{"formula": "Sr4P3", "sg": "I-43d", "xc": "PBE", "E_f [eV/atom]": -1.0}
{"formula": "trigonal YBiIn2O6", "sg": "P-3m1, trigonal", "xc": "PBEsol", "E_f [eV/atom]": -2.0}
{"formula": "trigonal AlGa2N3", "sg": "P3m1, trigonal", "xc": "PET-OMat-S (machine-learned potential)", "E_f [eV/atom]": -0.8}
{"formula": "cubic AuIn", "sg": "Pm-3m, cubic", "xc": "MACE-MPA-0 (machine-learned potential)", "E_f [eV/atom]": -0.1, "measured": "AuIn (phase not stated): formation enthalpy = -10.8 kcal/mol (298.15 K)"}
{"formula": "orthorhombic TiRuO4", "sg": "Pmn21, orthorhombic", "xc": "MACE-MPA-0 (machine-learned potential)", "E_f [eV/atom]": -2.1}
{"formula": "Hf3SnO8", "sg": "Pm-3m", "xc": "MACE-MPA-0 (machine-learned potential)", "E_f [eV/atom]": -3.1}
{"formula": "hexagonal HfNi3", "sg": "P63/mmc, hexagonal", "xc": "PET-OMat-S (machine-learned potential)", "E_f [eV/atom]": -0.5}
{"formula": "NbWS2Se2", "sg": "P3m1", "xc": "PBE+D3(BJ)", "E_f [eV/atom]": -0.9}
{"formula": "cubic NiV2", "sg": "Fm-3m, cubic", "xc": "PBE", "E_f [eV/atom]": 0.4}
{"formula": "BiAsSeTe2", "case": "2D slab", "xc": "MACE-MPA-0 (machine-learned potential)", "E_f [eV/atom]": -0.2}
{"formula": "In2Ga2SSe3", "sg": "P3m1", "xc": "PBEsol+D3(BJ)", "remark": "doubtful: it includes the strain energy of another functional's geometry", "E_f [eV/atom]": -0.5}
{"formula": "rhombohedral PbRuN2", "sg": "R3m, rhombohedral", "xc": "rev-vdW-DF2", "E_f [eV/atom]": 0.5}
{"formula": "monoclinic Pt3NiSi4", "sg": "Pm, monoclinic", "xc": "PBEsol", "remark": "doubtful: it includes the strain energy of another functional's geometry", "E_f [eV/atom]": -0.7}
{"formula": "KInP2S7", "sg": "C2", "xc": "MACE-MPA-0 (machine-learned potential)", "E_f [eV/atom]": -0.5}
{"formula": "Ga3AlPSb3", "sg": "Cm", "xc": "r2SCAN", "remark": "doubtful: it includes the strain energy of another functional's geometry", "E_f [eV/atom]": -0.3}
{"formula": "cubic MgAu2", "sg": "Fd-3m, cubic", "xc": "SevenNet-0 (machine-learned potential)", "E_f [eV/atom]": -0.3}
{"formula": "tetragonal TaSiAs", "sg": "P4/nmm, tetragonal", "xc": "PBE", "E_f [eV/atom]": -0.5}
{"formula": "orthorhombic ZrSi5C4Ge2", "sg": "Pmm2, orthorhombic", "xc": "PET-OMat-S (machine-learned potential)", "E_f [eV/atom]": 0.1}
{"formula": "rock-salt ZrC", "sg": "Fm-3m", "xc": "r2SCAN", "E_f [eV/atom]": -1.1, "measured": "formation enthalpy = -47.8 kcal/mol, or -1.04 eV/atom"}
{"formula": "rhombohedral ordered Sc0.5In0.25Ga0.25N", "sg": "R-3m, rhombohedral", "xc": "PBE", "remark": "doubtful: it includes the strain energy of another functional's geometry", "E_f [eV/atom]": -0.8}
{"formula": "GeSi5N8", "sg": "Pm", "xc": "rev-vdW-DF2", "remark": "doubtful: it includes the strain energy of another functional's geometry", "E_f [eV/atom]": -1.0}
{"formula": "rhombohedral CoAl5", "sg": "R-3c, rhombohedral", "xc": "PET-OMat-S (machine-learned potential)", "E_f [eV/atom]": -0.1}
{"formula": "rhombohedral HfTi2V2N5", "sg": "R3m, rhombohedral", "xc": "MACE-MPA-0 (machine-learned potential)", "E_f [eV/atom]": -1.5}
{"formula": "ScCo4Al8", "sg": "I4/mmm", "xc": "PBEsol", "E_f [eV/atom]": -0.5}